Simulation summary

| Crystal | Symmetry | Method | Remark | Direction-averaged hole mass m_h (harmonic mean) [m0] |
|---|---|---|---|---|
| Li6MgF8 | Fm-3m | GLLB-SC | doubtful | 3.016 |